Calculated properties

With PBEsol, we obtain for Ge4Ni3Pd (Pm) a DOS within ~0.2 eV of E_F of 0.318 states/eV per atom.
Calculations on hcp Pd (P63/mmc) with EAM (force field) yield a bulk modulus B_0 of 195 GPa. In the lab, Pd (fcc, Fm-3m) shows a bulk modulus of 180.8 GPa.
Calculations on AsBInSb (P3m1) with PET-OMat-S (machine-learned potential) yield a heat of formation of 0.23 eV atom⁻¹.
Calculations on S2SnZn (P-4m2) with r²SCAN yield a heat of formation of -0.47 eV atom⁻¹.
With PBE, we obtain for O5SnW (Pm) (+2.25% biaxial strain in the (010) plane) (remark: doubtful) a reciprocal of the direction-averaged inverse hole effective mass of 2.084 m₀.
With PBEsol, we obtain for Be4CuP3 (P-6m2) (at 1 GPa) a V/N of 12.4 Å3/atom.
Calculations on Mo2Si10W3 (C2/m) (+3% uniaxial strain along [010], other dimensions held) with PBEsol yield a DOS within ~0.4 eV of E_F of 0.133 states/eV per atom, an energy relative to the unstrained structure of 15.15 meV per atom and a uniaxial stress σ (positive in tension) of 11.89 GPa.
Calculations on W4CoAl7 (Imm2) with EAM (force field) (remark: doubtful: it relaxed to a cell whose proportions differ from the given one's by over 8%) yield a polycrystalline shear modulus in the Voigt-Reuss-Hill approximation of 26.99 GPa and a polycrystalline Young's modulus (Hill) of 73.69 GPa.
Calculations on 3C-silicon carbide (F-43m) (+1.5% uniaxial strain along [110]) with r²SCAN yield a reciprocal of the direction-averaged inverse hole effective mass of 0.458 m₀. Experiment gives unstrained SiC (3C, F-43m) a hole mass of 0.45 m_e.
With PBE, we obtain for zircon-type scandium phosphate (I4_1/amd) (remark: without LO-TO splitting) a top zone-centre optical mode of 1034 cm⁻¹.
Calculations on GeSi2O6 (C222) (at 9 GPa) with PBEsol yield a theoretical direct gap E_g,dir of 4.646 eV.
With r²SCAN, we obtain for face-centered cubic nickel a Debye temperature Θ_D from the average sound velocity of 510.1 K. In the lab, it shows a Debye temperature of 450 K (fcc).
With r²SCAN, we obtain for Ag2Cu3 (R-3m) a V/N of 14.0 Å3/atom.
With PBE, we obtain for C3Ge2Si5 (Imm2) (+1% uniaxial strain along [001]) a V/N of 13.7 Å3/atom.
Calculations on BaHf2O6Pb (P4/mmm) with PBEsol yield a lowest optical phonon frequency at Γ (imaginary shown as negative) of -76.52 cm⁻¹.
With PBEsol, we obtain for PbSi5C3Ge3 (P3m1) a V/N of 16.9 Å3/atom.
With HSE06@PBE, we obtain for GeSiC2 (P-4m2) (-2.25% biaxial strain in the (001) plane, other dimensions held) a theoretical E_gap of 2.23 eV.
With r²SCAN, we obtain for PrN (praseodymium nitride) (Fm-3m) (+1% biaxial strain in the (001) plane) (remark: doubtful: the cell isn't fully relaxed) a net spin moment of 0.98 μB/atom.
With r²SCAN, we obtain for O6PbSrTi2 (P4mm) a lowest optical phonon frequency at Γ (imaginary shown as negative) of -71.64 cm⁻¹.
Calculations on ZrRu2Nb2N5 (Imm2) (at 5 GPa) with r²SCAN yield a DOS within ~0.2 eV of E_F of 0.449 states/eV per atom.
Calculations on AuGe2Rh (Pmn2_1) with PET-OMAD-S (machine-learned potential) yield a heat of formation of -0.28 eV atom⁻¹.
Calculations on a 2D slab of BiScTe3 with WC (remark: doubtful) yield an IP of 4.51 eV.
Calculations on Al2TaTi (P4/mmm) with BLYP yield a V/N of 17.1 Å3/atom.
With revTPSS, we obtain for IF3 (iodine trifluoride) (Cmc2_1) (+1.5% shear strain between [001] and [010]) an effective mass of electrons of 2.85 m₀.